First-principles data

At the TASK level, interstitial H near the interface of HfO2/SiO2 on Si0.75Ge0.25(001) strained to Si (0.6 Å into the amorphous SiO2 from interface 4, the lower (001) face of Si0.75Ge0.25 against SiO2, bonded to 2 Si at charge +1, bonded to 1 Si at charge -1) (remark: one site in one model; a lower state of another sort isn't counted; its depth differs with its charge; the same calculation in HSE06 missed its lab check) shows a thermodynamic charge-state transition energy (0/-1) from the valence band top of Si0.75Ge0.25 of 0.78 eV.
At the r²SCAN level, the H interstitial at the SiO2/Si0.75Ge0.25(001) interface (Si0.75Ge0.25 strained to Si) (z = 5.4 Å into a-SiO2 (z = 0 at interface 1), nearest bonded atoms 1 O at q = +1 and 1 Si at q = -1) (remark: one site in one model; one charge is only metastable; its depth differs with its charge; the same calculation in HSE06 missed its lab check) shows a thermodynamic charge-state transition energy (0/-1) from the valence band top of Si0.75Ge0.25 of -0.10 eV.
According to r²SCAN, V_Ge near the fully strained Si0.75Ge0.25/Si(001) heterointerface (distance into Si0.75Ge0.25 from interface 1: 7.6 Å, first coordination shell of 2 Ge and 2 Si) (remark: one site in one model; the same calculation in HSE06 missed its lab check) has a thermodynamic charge-state transition energy (0/-1) from the valence band top of Si0.75Ge0.25 of 0.26 eV.